Simulation summary

Crystal & Symmetry & Method & Calculated band gap Eg [eV] & expt. \\
\hline
Hf2InN & P63/mmc & HSE06 & 0.00 & - \\
TlCu3S2 & C2/m & HSE06 & 1.16 & - \\
MgCu4In & F-43m & r2SCAN & 0.00 & - \\
TlAgTe2 & P4/nmm & HSE06 & 0.00 & TlAgTe2 (phase not stated): band gap = 0.6 eV \\
Mn2VGe & Fm-3m & r2SCAN & 0.00 & - \\
CuSbS3 & R-3 & HSE06 & 0.87 & - \\
Li60Ta11PO60 & C2/m & HSE06 & 5.22 & - \\
Ca2Cl3F & Ibam & HSE06 & 6.23 & - \\